First-principles data

Crystal	Symmetry	Theory	Result	experiment
BaErF5	C2/c	r2SCAN	mean Bader basin volume (Ba) 22.8 Å³; mean Bader basin volume (Er) 11.8 Å³; mean Bader basin volume (F) 13.6 Å³	-
Ce1 Cs3 Pm2 S6	#12	r²SCAN+rVV10	site moments without the 4f moments of Pm (Ce) 0.99 μB	-
C12H13NO5	#4	r²SCAN+rVV10	field gradient Vzz (N) -9.47 ×10²¹ V/m²; field gradient's asymmetry (N) 0.34; quadrupole coupling size (N) 4.68 MHz; highest NQR line (N) 3.91 MHz	-
Ba1 F4 O2 W1	#13	r2SCAN	r2SCAN gap without the coupling 4.64 eV	-
Bi1 O6 Sr4	#167	r2SCAN	elastic constant (C11) 114 GPa; elastic constant (C12) 62.1 GPa; elastic constant (C13) 50.0 GPa; elastic constant (C33) 203 GPa; elastic constant (C44) 46.0 GPa; elastic constant (C14) 8.8 GPa	-
LiAgHgI4	I-4	r²SCAN shifted to the HSE06 gap + SOC	refractive index at long wavelengths 2.16; electronic permittivity 4.67; refractive index at 589 nm 2.34; birefringence at long wavelengths 0.010; birefringence at 589 nm 0.020; onset of direct absorption at 1 per μm 2.41 eV	-
LaNiAgGa2	P4/nmm	r2SCAN	states at the Fermi level 0.62 per eV per atom	-
As2 Hf1 Nb1 Si2	#99	r2SCAN	states at the Fermi level 0.25 per eV per atom	-
Np1 Rb4 S8 Tb3	#166	r²SCAN+rVV10	volume 27.5 Å³/atom	-
F5 Fr2 Mn1	#123	r²SCAN+U shifted to the HSE06 gap	refractive index at 589 nm (across c) 1.53; refractive index at 589 nm (along c) 1.49	-
Au3 Cs2 H6	#12	r2SCAN	unscreened plasma energy of free electrons 2.32 eV; least unscreened plasma energy over polarisations 0.25 eV; lowest plasmon 1.47 eV; interband onset 1.54 eV; width of clear window above plasmon 0.06 eV; sunlight absorbed by an opaque piece 76 %	-
Cu1 Ni3	#65	r2SCAN	log moment slope with log volume 0.92; hydrostatic bulk modulus 198 GPa	-
CaF2 (calcium fluoride)	#136	r2SCAN	formation energy -4.16 eV/atom	CaF2 (Fm-3m): formation enthalpy = -1226 kJ/mol (298.15 K)
Cl6 Cs1 Cu1 Rh1	#5	HSE06	calculated least direct gap 2.44 eV	-
Ga1 Hf1 Rh2	#225	r2SCAN	states at Fermi level with spin-orbit coupling 0.83 per eV per atom	-
In1 Mg3 Sr4	#123	r2SCAN	interband ε2 (3 eV) 4.9; interband ε2 (5 eV) 1.9	-
S (sulfur)	#9	r²SCAN+rVV10	electron effective mass 1.40 m_e	-
Ba6 Bi2 P1 Sb1	#14	HSE06	calculated least direct gap 1.14 eV; calculated band gap with spin-orbit coupling 0.90 eV; calculated least direct gap with spin-orbit coupling 0.90 eV	-
Ba2 Ga1 P1 Pt6	#166	r2SCAN	volume 21.1 Å³/atom	-
C3 N7 O3 Rb1	#29	r2SCAN	mean Bader charge (Rb) 0.91 e; mean Bader charge (C) 0.89 e; mean Bader charge (O) -0.41 e; mean Bader charge (N) -0.33 e	-
Sc6MnSb2	P-62m	r2SCAN	quadrupole coupling size (Sb) 20.8 MHz; highest NQR line (Sb) 6.24 MHz	-
C8H22CeCl3O3	P-1	r²SCAN+rVV10	volume 10.1 Å³/atom	-
Rb2PoBr6	I4/m	HSE06	calculated least direct gap 3.55 eV; calculated band gap with spin-orbit coupling 2.34 eV; calculated least direct gap with spin-orbit coupling 2.71 eV	-
C3H9In	#148	r²SCAN+rVV10	gap slope with pressure -16.1 meV/GPa; calculated gap slope with log volume 0.15 eV; calculated least direct gap slope with log volume -0.05 eV; hydrostatic bulk modulus 9.2 GPa	-
K2 Pa1 Se6 U2	#12	r²SCAN+rVV10	electrons per atom (filled shells, U 5f) 3.1; band centre from the valence band top (filled shells, U 5f) -0.45 eV; electrons per atom (filled shells, Se 4p) 4.6; band centre from the valence band top (filled shells, Se 4p) -3.23 eV	-
Au2 Ba4 O8 Sr1	#139	r²SCAN + SOC	valence spin splitting 0.00 meV; valence spin splitting coefficient α 0.00 eV Å; conduction spin splitting 0.00 meV; conduction spin splitting coefficient α 0.00 eV Å	-
La3ScIn4	P4/mmm	r2SCAN	unscreened plasma energy of free electrons 2.92 eV; least unscreened plasma energy over polarisations 1.99 eV; lowest plasmon 11.78 eV; plasmonic quality −ε1/ε2 at 633 nm 0.11; sunlight absorbed by an opaque piece 40 %; daylight through a 10 nm film 22 %	-
Ge1 In1 Na1 S4	#63	r²SCAN+rVV10	nearest neighbours (Ge–S) 2.21 Å; nearest neighbours (In–S) 2.46 Å; nearest neighbours (Na–S) 2.82 Å	-
C12H8FN3	#2	r²SCAN+rVV10	electron mass (at 4° from [01−1]) 1.7 m_e; electron mass (at 14° from [1−10]) 3.1 m_e; electron mass (at 18° from [111]) 16 m_e	-
Br2 Cl1 Cs1 Sr1	#123	r²SCAN+rVV10	volume 39.4 Å³/atom	-
Ir3 Rh2 Sr1	#191	r2SCAN	bulk modulus 202 GPa	-
Ti2Co2IrPtAl2	P-4m2	r2SCAN	sizes of spin moments (with spin-orbit coupling, Co) 1.60 μB; net spin moment (with spin-orbit coupling) 0.07 μB per formula unit	-